Computed values

We ran r2SCAN with HSE06 band edges on IrO2 on GaAs(001) (remark: this method failed a lab check: a barrier's change between two contacts on one III–V crystal; this method failed a lab check: a barrier's change between two nitrides or other such compounds on Si or Ge) and found that its n-type Schottky barrier height is 0.973 eV and its p-type Schottky barrier height is 0.253 eV. When a ScSi/Ge(110) stack is calculated with r2SCAN with HSE06 band edges, the n-type Schottky barrier height is 0.440 eV and the p-type Schottky barrier height is 0.213 eV. We ran r2SCAN+rVV10 with HSE06 band edges on FePt(100) [P4/mmm] deposited on Te(10-10) [P3121] (remark: this method failed a lab check: a barrier's change between two metals on one substrate) and found that its n-type Schottky barrier height is 0.408 eV and its p-type Schottky barrier height is 0.00379 eV. When a TiSi/Si(111) stack is calculated with r2SCAN with HSE06 band edges, the n-type Schottky barrier height is 0.440 eV and the p-type Schottky barrier height is 0.679 eV. When Cd(0001) [P63/mmc] deposited on ZnSb2O6(101) [P42/mnm] is calculated with r2SCAN+rVV10 with HSE06 band edges (remark: this method failed a lab check: a barrier's change between two metals on one substrate), the n-type Schottky barrier height is -0.245 eV and the p-type Schottky barrier height is 3.06 eV. When CuAl2(101) [I4/mcm] deposited on AlGaAs2(100) [P-4m2] [zincblende (110)] is calculated with r2SCAN+rVV10 with HSE06 band edges (remark: this method failed a lab check: a barrier's change between two metals on one substrate), the n-type Schottky barrier height is 0.826 eV and the p-type Schottky barrier height is 0.924 eV. We ran r2SCAN+rVV10 with HSE06 band edges on Ti2AlC(0001) [P63/mmc] deposited on Ag2BaSnSe4(010) [I222] (remark: this method failed a lab check: a barrier's change between two metals on one substrate) and found that its n-type Schottky barrier height is 0.746 eV and its p-type Schottky barrier height is 0.126 eV. We ran r2SCAN+rVV10 with HSE06 band edges on NiAl(110) [Pm-3m] deposited on BaTiO3(11-20) [R3m], fit 2 (remark: this method failed a lab check: a barrier's change between two metals on one substrate) and found that its n-type Schottky barrier height is 0.247 eV and its p-type Schottky barrier height is 3.42 eV. We ran r2SCAN+rVV10 with HSE06 band edges on Nb4AlC3(0001) [P63/mmc] deposited on GaAsO4(0001) [P3121] (remark: this method failed a lab check: a barrier's change between two metals on one substrate) and found that its n-type Schottky barrier height is 0.582 eV and its p-type Schottky barrier height is 4.73 eV. We ran r2SCAN+rVV10 with HSE06 band edges on Pt(100) [Fm-3m] deposited on PbClF(001) [P4/nmm] (remark: this method failed a lab check: a barrier's change between two metals on one substrate) and found that its n-type Schottky barrier height is 1.53 eV and its p-type Schottky barrier height is 2.76 eV. When Zr9S2(101) [I41/amd] deposited on ZnSnF6(01-12) [R-3] is calculated with r2SCAN+rVV10 with HSE06 band edges (remark: this method failed a lab check: a barrier's change between two metals on one substrate), the n-type Schottky barrier height is 0.267 eV and the p-type Schottky barrier height is 6.06 eV. When a TaC/AlSb(110) stack is calculated with r2SCAN with HSE06 band edges (remark: this method failed a lab check: a barrier's change between two contacts on one III–V crystal; this method failed a lab check: a barrier's change between two nitrides or other such compounds on Si or Ge), the n-type Schottky barrier height is 0.871 eV and the p-type Schottky barrier height is 0.700 eV.